Simulation summary

HSE06 hybrid DFT predicts that Rb<sub>3</sub>PdH<sub>5</sub> (P4/mbm, tetragonal) has a theoretical band gap of 3.80 eV. r2SCAN meta-GGA gives LaAgPb (F-43m, cubic) a theoretical band gap of 0.00 eV. HSE06+D3 gives Al(NH3)2Br3 (C2/m) a theoretical band gap of 4.79 eV. HSE06 hybrid DFT gives RbPd<sub>2</sub>Se<sub>3</sub> (P-3m1, trigonal) a theoretical band gap of 1.26 eV.